HSE gives elpasolite-type Cs2AgInF6 a calculated least direct gap of 4.14 eV. VASP (PBEsol) predicts that CuInSe2:Mg (N_Mg = 10^18 cm⁻³, T_growth = 450 °C, anion share = 1, Cu share = 0.75) has a log10 of the holes per cm³ of 20.81, a log10 of the compensating charge per cm³ of 19.29 and a supersaturation of -0.419 eV. GGA-PBE predicts that a (21-30)-oriented Li2Pt surface (No. 191) has a surface energy of 0.82 J/m². learned potential, on a structure that it relaxed and DFT didn't predicts that a (101)-oriented orthorhombic dicobalt phosphide surface has an adsorption energy of C by a learned potential, on a structure that it relaxed and DFT didn't of 2.11 eV, an adsorption energy of CH3 by a learned potential, on a structure that it relaxed and DFT didn't of 0.19 eV and an adsorption energy of C less that of CH3 by a learned potential, on a structure that it relaxed and DFT didn't of 1.92 eV. r2SCAN+U, scaled to measurement predicts that cadmium pyroborate (No. 2) has an energy of Mn²⁺'s emission from r2SCAN+U of 1.99 eV. PBE with spin-orbit coupling, by independent particles and with the shift to HSE06's gap, at long wavelengths predicts that Rb2GeTeO6 (No. 146) (gap: HSE06, wavelength: 589, thickness: 500) has a long-wave refractive index by independent particles with spin-orbit coupling of 1.79 and a long-wave birefringence by independent particles with spin-orbit coupling of 0.035. r²SCAN gives Cs4Mo3O10(OH)2 (No. 43) a formation energy of -2.06 eV per atom. In experiments on Hf2S (P63/mmc), the density is 11 g/cm³ (x-ray). r²SCAN predicts that Hf2S (P-3m1) has a density of 11.15 g/cm³, an energy above competing phases of 30 meV/atom, a cohesive energy of 6.37 eV/atom and a states at Fermi level of 0.24 per eV per atom. r2SCAN+rVV10, averaged at 300 K gives TlScF6 (No. 148) a mean hole mass of 8.63 mₑ. optB86b-vdW predicts that Ga2Al3Ge3Te4 (No. 31) has a formation energy of -0.23 eV per atom. HSE predicts that CdSb2O4 (No. 12) has a calculated band gap of 3.39 eV. GGA-PBE predicts that a (10-12)-oriented BaPd2 surface (No. 191) has a surface energy of 0.83 J/m². r2SCAN+D4 predicts that a (211)-oriented PbFCl-type lanthanum fluorosulfide surface has a surface energy of 0.92 J/m². r2SCAN+rVV10 predicts that Cs3B2I9 (No. 164) (remark: the magnetic order is undecided) has a largest atomic moment of 0.10 μB, a magnetisation of 0.01 T, a size of the spin polarisation at Fermi level of 29 % and a lead of parallel spins over the best other order of 2.8 meV per magnetic atom. r²SCAN gives YNiGa2 (No. 63) a calculated band gap of 0.00 eV. GGA-PBE gives Ce3In (Pm-3m) a largest atomic moment of 0.96 μB, a magnetisation of 0.34 T, a size of the spin polarisation at Fermi level of 44 % and a lead of parallel spins over the best other order of 19 meV per magnetic atom.